First-principles data

formula  space group  functional  result
CaCu4Zn4  I4/m  r2SCAN  real permittivity ε′ at 633 nm -15; ε_2 at 633 nm 9.6
Al9CrO12(BO3)2  P1  r2SCAN+U  shear modulus G 83.5 GPa; E-modulus 216 GPa; Poisson's ratio 0.29; volumetric mass density 3.02 g/cm³; bulk modulus under hydrostatic loading 171 GPa; A^U 0.19